Calculated properties

The reaction SiMe3(NMe2) → SiMe3* + NMe2* (SiMe3(NMe2) = (dimethylamino)trimethylsilane) on clean Mo(110) surface (slab cell with a surface area of 1.12 nm²) was studied in optB88-vdW//r2SCAN+rVV10 (remark: not checked against measurements), where its ΔE_rxn (separated reactants → adsorbed products) equals -2.08 eV.
The reaction Ge2H6(g) → Ge2H5* + H* (dissociative adsorption; Ge2H5 goes to the Ge atom and H to the Si atom) at the two atoms of one dimer (bare Si and bare Ge) on otherwise H-covered Si(001) with a (2×1) reconstruction (lateral cell area of 2.36 nm²) was studied in r2SCAN+rVV10 (remark: not checked against measurements), where its pre-reaction adsorption energy, negative when bound equals -0.55 eV and its reaction energy with the separated reactants as the zero of energy, to the product equals -2.42 eV.
Al₀.₈₃Sc₀.₁₇N (zinc blende, compensating vacancies: 2.08% of cation sites, 2.08% of N sites) (cell and ions relaxed to zero stress, single Al₃₉Sc₈N₄₇ SQS cell) was studied in DFT-r2SCAN (remark: the same calculation in HSE06 missed its lab check), where its theoretical band gap E_g (counting any defect levels) equals 0.93 eV.
The V_Ga–Sn_Ga center in Ga1 In1 O4 Zn1 [#10] (Ga and Zn ordered in rows, charge -1, spin 1/2, about C1 symmetry, nucleus: Zn with 4 O at 1.91 to 1.98 Å, 2.3 Å from the atom with the most spin) was studied in PBEsol on HSE06 geometries (remark: this charge is never the stable one; the isotropic part lacks core polarization), where its ⁶⁷Zn isotropic hyperfine interaction A_iso equals -18.9 MHz and its axial component (A∥ − A_iso)/2 of the ⁶⁷Zn hyperfine tensor equals 5.55 MHz.
Within scalar-relativistic CCSD(T), a two-atom system of uncharged N and Au in free space (CM-frame energies, classical scattering off the repulsive wall of the lowest electronic state found) (remark: not checked against measurements) is found to have a momentum-transfer cross section at 100 eV of 2.84 Å², a momentum-transfer cross section at 300 eV of 1.74 Å², a momentum-transfer cross section at 1000 eV of 0.911 Å² and a momentum-transfer cross section at 3000 eV of 0.434 Å².
The reaction MoCl5 → MoCl4* + Cl* at a full inhibitor layer of diethyl disulfide (bound by Et2S2 → 2 C2H5S*; 2.7 per nm²), less one molecule per cell, on clean W(110) surface (1.48 nm² surface unit cell, gas-phase pressure of 10 Pa) was studied in transition-state theory on optB88-vdW//r2SCAN+rVV10 (remark: not checked against measurements; from a constrained structure, not a true saddle; the inhibitors move aside, over an unknown barrier; with estimated vibrations), where its E_a(from adsorbed state, 400 °C) in the Arrhenius rate law equals 0.56 eV, its log10 k_fwd (k_fwd in s⁻¹, adsorbed reactant) at 400 °C equals 9.0, its log10 k_r (reverse reaction, k_r in s⁻¹) at 400 °C equals 12.3 and its base-10 logarithm of the per-site forward rate in s⁻¹ at 400 °C, assuming no reverse reaction equals 4.1.
Within rev-vdW-DF2, AlBr* on Al-terminated Al₃Ti(110) is found to have a change in zero-point vibrational energy (ZPVE) upon adsorption of 0.04 eV, a net QTAIM charge on the adsorbate of -0.25 e, a ΔΦ (after minus before adsorption) at one adsorbate per 1.4 nm² of 0.23 eV and a largest harmonic frequency of the adsorbed species of 450 cm^-1.
The initial uptake of MoOF4 after the inhibitor (dimethylamino)trimethylsilane (100 Pa; a full layer wherever it stays) on adsorbate-free TiN(100) paired with non-crystalline SiO₂ bearing 4.1 OH per square nanometre (precursor gas at 10 Pa) was studied in transition-state theory on rev-vdW-DF2//r2SCAN+rVV10 (no better than guessing on published processes) (remark: this method missed its lab check on sticking probabilities; first steps on ideal surfaces, not a film's selectivity; one patch of a glass that a learned potential made; the slab has a lower form; this approach missed its lab check on selectivity), where its base-10 logarithm of the TiN(100)-to-SiO₂ uptake rate ratio at 250 °C equals 13.9.
Within LAK on r2SCAN geometries, InAs (F-43m) at a substitutional Se doping level of 5.6×10²⁰ cm⁻³ (As-site dopant fraction x = 3.12%) (periodically repeated neutral impurity, at the pure host's r2SCAN+rVV10 lattice constants, SOC not included) (remark: the same calculation in HSE06 missed its lab check) is found to have a theoretical doping-induced band gap change between the host-like band edges of -0.016 eV.
Within PBE0-D3(BJ) on r2SCAN+rVV10 geometries, the reaction Si-O + H2S → Si-SH + H-O of one molecule with one Si-O bond in low-k organosilicate glass (SiCOH) with a 2:3 CH3:Si ratio (Si₂₇C₁₈O₄₅H₅₄ supercell) (for one representative 1.62 Å Si–O bond, attacked Si coordinated by 3 O and 1 C, leaving O by 2 Si, Si–O–Si angle 150°) (remark: not checked against measurements; the glass is a bond-switching model) is found to have an insertion energy of the intact molecule from the gas phase to a site beside the bond in the empty glass of -0.36 eV.
Within HISS, a dangling bond on a Ge atom back-bonded to three O atoms near the interface between nitrided GeO₂ and Ge(001) (depth 5.1 Å from interface 1 into amorphous GeO₂, E_F at VBM(Ge), relative to gas-phase H₂ molecules) (remark: one site in one model; not checked against measurements) is found to have a defect formation energy with the hydrogen-passivated site as the starting structure, charge 0 of 1.45 eV and a defect formation energy with the hydrogen-passivated site as the starting structure, charge -1 of 2.16 eV.
the aqueous ligand exchange reaction [Hf(OH)₆]²⁻ + H₂O₂ → [Hf(O₂)(OH)₄(H₂O)]²⁻ + H₂O (ligand, in any protonation state: peroxide) was studied in ωB97M-V/SMD//B3LYP-D4 with 12 explicit outer waters plus a DLPNO-CCSD(T) correction found without them (remark: not checked against measurements, and ωB97M-V/SMD's mean absolute error on binding constants is 1.8 log units; a structure keeps a stray imaginary mode), where its log10(K_eq) at T = 25 °C equals 6.8.
interstitial Sb in a-SiN:H with 20 at.% H (charge state -1, ground-state site in each structural model, averaged over models) was studied in DFT-r2SCAN (remark: the glass is a bond-switching model; the guest binds to a flaw of the glass in some cells), where its Q_B(Sb) equals -0.17 e and its total magnetic moment equals 0 μ_B.
B4 C3 Ni4 Y3 [#139] (geometry optimized at the r²SCAN level) was studied in r2SCAN + Boltzmann transport with a constant mean free path (remark: this method missed its lab check), where its 1/(e·abs(mean R_H)) at 295 K equals 0.982 ×10²² cm⁻³ and its μ_H/λ at 295 K (mean free path λ in nm) equals 3.12 cm² V⁻¹ s⁻¹.
a free-standing (110) film of 8 cation layers cut from monoclinic (P21/c) HfO2 (2×1 cell, bare) was studied in LDA on r2SCAN+rVV10 geometries (remark: not checked against measurements), where its surface formation energy (mean of both faces) equals 1.72 J m-2, its E − E(bulk monoclinic P21/c) equals 508.1 meV per cation and its absolute vacuum-level difference between the two surfaces equals 0.00 eV.
Si-Si oxidation in Si(OH)₃-SiH₃ (Si cluster model) by aqueous H₂O₂ + HF (extra explicit H2O: 3, etchant: 1 M and preassociated, oxidation: multistep) was studied in PBE0-D3(BJ)/SMD//B3LYP-D4 (remark: this method missed its lab check), where its G(reactant complex) − G(separated reactants) at 25 °C equals 8.8 kJ mol⁻¹, its free energy of TS1 (Si–O formation with H transfer) relative to the isolated reactants at 25 °C equals 65.6 kJ mol⁻¹, its ΔG(INT) vs. separated reactants (adduct, 25 °C) equals 60.8 kJ mol⁻¹, its G(TS2) − G(separated reactants) at 25 °C (TS2: Si–O formation, Si–Si and O–O cleavage, 2 H transfers) equals 79.5 kJ mol⁻¹ and its G(product complex) − G(separated reactants) at 25 °C equals -521.9 kJ mol⁻¹.
layered hexagonal (held flat) GaN with Zn on 25% of the cation sites and Hf on 25% of the cation sites (stress-free, one quasi-random Ga24Zn12Hf12N48 cell) was studied in DFT (LDA) (remark: the same calculation in HSE06 missed its lab check), where its theoretical band gap E_g (counting any defect levels) equals 1.08 eV.
Cl substituting for Al at the Σ5 (210)[001] symmetric tilt grain boundary in CsCl-type RuAl (one solute atom per 1.19 nm²) was studied in DFT-PBEsol (remark: not checked against measurements), where its Rice-Wang change in cleavage work per impurity atom (negative when embrittling), impurity left in place on cleavage equals -1.63 eV.
RuO4 adsorbed on a full inhibitor layer of HCOOH (bound by HCOOH + OH* → CHO2* + H2O; 4.1 per nm²), less one molecule per cell, on amorphous SiO₂ with 4.1×10¹⁴ OH/cm² (slab cell with a surface area of 1.45 nm²) was studied in r2SCAN+rVV10 (remark: not checked against measurements; one patch of a glass that a learned potential made; the slab has a lower form), where its energy of molecular adsorption, with negative values meaning bound equals -0.72 eV.
Within r2SCAN + a Boltzmann size-effect model, Cu4 Mg1 Y1 [#216] (single-crystalline, (001) top surface, I ∥ [110], specularity parameter p = 0 at all surfaces) (remark: not checked against measurements; its bulk resistivity comes from a calculation that missed its lab check) is found to have a thin-film resistivity at 295 K and 5 nm thickness of 21.0 μΩ·cm, a thin-film resistivity at 295 K and 10 nm thickness of 17.7 μΩ·cm and a thin-film resistivity at 295 K and 20 nm thickness of 15.6 μΩ·cm.
aluminum interstitial in amorphous ZrSiO₄ (E_F at midgap) was studied in HSE06 on r2SCAN geometries (remark: not checked against measurements; a learned potential made the glass), where its energetically favored charge state equals 3 e.
Within HSE06 ΔSCF on r2SCAN geometries, a Zn atom (neighbours O at 1.92, 1.98 and 2.06 Å; H at 1.74 Å; nearest metal Zn at 2.74 Å; 1.74 Å from the defect) at interstitial H (charge -1; as H on metal; nearest metals Zn at 1.7 Å, In at 2.3 Å, In at 2.4 Å, In at 2.5 Å and In at 3.0 Å) in amorphous multicomponent oxide with In, Ga and Zn cations in a mole ratio of 4:1:1 (remark: not checked against measurements; a learned potential made the glass; usually not the lowest form at this charge; includes a lasting rearrangement of the glass; without the cell's charged background, about 0.2 eV higher per unit of positive charge) is found to have a Zn 2p core-level shift (CLS) from the mean Zn binding energy in the pristine film of 0.05 eV.
the cleavage of the Si–O bond by aqueous HF₂⁻ in the SiF₃-OSi(OH)₂F cluster model of SiO₂ (with 3 extra explicit water molecules and 1 M etchant, via an associative route) was studied in r2SCAN-D4/SMD//B3LYP-D4 (remark: this method missed its lab check), where its ΔG‡ of TS4 (Si–O bond scission) measured from the separated reactants at 25 °C equals -40.8 kJ mol⁻¹ and its G(product complex) − G(separated reactants) at 25 °C equals -60.7 kJ mol⁻¹.
Within DFT-r2SCAN, MnP-type NiSi with Ni substituted on Si sites at the (110) twin boundary (0.68 nm² per antisite atom) (remark: not checked against measurements; the fracture surfaces are metastable) is found to have a Rice-Wang Δ(2γ_int) per antisite atom, negative if embrittling, for the as-cleaved site of the antisite atom of 0.45 eV, a change in the work of separation per area (antisite atom left where the cleavage finds it) of 0.11 J/m² and a free-surface segregation energy from a substitutional site in bulk NiSi (negative if bound) (antisite atom left where the cleavage finds it) of -0.58 eV.